Calculated properties

r2SCAN predicts that Pd₅Bi₃ (Cmcm, #63) has an electrons per atom (filled shells, Pd 4d) of 9.4, a band centre from the Fermi level (filled shells, Pd 4d) of -2.72 eV, an electrons per atom (filled shells, Bi 6s) of 1.8, a band centre from the Fermi level (filled shells, Bi 6s) of -10.94 eV, an electrons per atom (filled shells, Bi 6p) of 3.0 and a band centre from the Fermi level (filled shells, Bi 6p) of -3.74 eV. r2SCAN gives Ca2NiRuSi2 (P-4m2) an electrons per atom (filled shells, Ni 3d) of 8.9, a band centre from the Fermi level (filled shells, Ni 3d) of -2.49 eV, an electrons per atom (filled shells, Ru 4d) of 7.7, a band centre from the Fermi level (filled shells, Ru 4d) of -2.93 eV, an electrons per atom (filled shells, Si 3p) of 3.4 and a band centre from the Fermi level (filled shells, Si 3p) of -3.19 eV. r2SCAN gives In₃PuS₆ (P2₁/m, #11) an electrons per atom (filled shells, In 5s) of 0.9, a band centre from the valence band top (filled shells, In 5s) of -6.66 eV, an electrons per atom (filled shells, In 5p) of 1.5, an electrons per atom (filled shells, Pu 6d) of 2.0, an electrons per atom (filled shells, Pu 5f) of 5.3 and a band centre from the valence band top (filled shells, Pu 5f) of -0.83 eV. r2SCAN+rVV10 predicts that Cs₃UNp₂Se₆ (C2/m, #12) has an electrons per atom (filled shells, Cs 5p) of 6.0, a band centre from the valence band top (filled shells, Cs 5p) of -9.99 eV, an electrons per atom (filled shells, U 6d) of 1.9, an electrons per atom (filled shells, U 5f) of 3.2, a band centre from the valence band top (filled shells, U 5f) of -0.29 eV and an electrons per atom (filled shells, Np 6d) of 1.9. r2SCAN predicts that NbIr (Pmma) has an electrons per atom (filled shells, Nb 4d) of 4.2, a band centre from the Fermi level (filled shells, Nb 4d) of -2.69 eV, an electrons per atom (filled shells, Ir 5d) of 7.9 and a band centre from the Fermi level (filled shells, Ir 5d) of -3.23 eV. r2SCAN predicts that Zn3Ga2Sn (C2/m) has an electrons per atom (filled shells, Sn 5s) of 1.5, a band centre from the Fermi level (filled shells, Sn 5s) of -6.67 eV, an electrons per atom (filled shells, Sn 5p) of 2.2 and a band centre from the Fermi level (filled shells, Sn 5p) of -3.46 eV. r2SCAN predicts that Ba₂Sr₂Cu₃CoO₁₂ (Pm, #6) has an electrons per atom (filled shells, O 2p) of 5.0 and a band centre from the Fermi level (filled shells, O 2p) of -2.24 eV. r2SCAN gives RaSnTeO₆ (P312, #149) an electrons per atom (filled shells, Sn 5s) of 0.7, a band centre from the valence band top (filled shells, Sn 5s) of -5.86 eV, an electrons per atom (filled shells, Sn 5p) of 0.9, a band centre from the valence band top (filled shells, Sn 5p) of -3.35 eV, an electrons per atom (filled shells, Te 5s) of 0.7 and a band centre from the valence band top (filled shells, Te 5s) of -8.97 eV. r2SCAN gives Ce₃AlCrS₇ (P6₃, #173) an electrons per atom (filled shells, S 3p) of 4.7 and a band centre from the Fermi level (filled shells, S 3p) of -3.94 eV. r2SCAN+rVV10 predicts that K₂ThS₃ (C2/m, #12) has an electrons per atom (filled shells, K 3p) of 6.0, a band centre from the valence band top (filled shells, K 3p) of -12.25 eV, an electrons per atom (filled shells, Th 6d) of 2.2, an electrons per atom (filled shells, Th 5f) of 0.6, a band centre from the valence band top (filled shells, Th 5f) of -0.49 eV and an electrons per atom (filled shells, S 3p) of 4.9. r2SCAN predicts that HfTiRh₂ (Cmcm, #63) has an electrons per atom (filled shells, Hf 5d) of 2.9, a band centre from the Fermi level (filled shells, Hf 5d) of -3.05 eV, an electrons per atom (filled shells, Ti 3d) of 2.7, a band centre from the Fermi level (filled shells, Ti 3d) of -2.39 eV, an electrons per atom (filled shells, Rh 4d) of 8.3 and a band centre from the Fermi level (filled shells, Rh 4d) of -3.27 eV. r2SCAN gives Y₃CuGa₁₂ (P4/mmm, #123) an electrons per atom (filled shells, Y 4d) of 2.4, a band centre from the Fermi level (filled shells, Y 4d) of -2.64 eV, an electrons per atom (filled shells, Cu 3d) of 9.7, a band centre from the Fermi level (filled shells, Cu 3d) of -3.40 eV, an electrons per atom (filled shells, Ga 4s) of 1.1 and a band centre from the Fermi level (filled shells, Ga 4s) of -6.04 eV.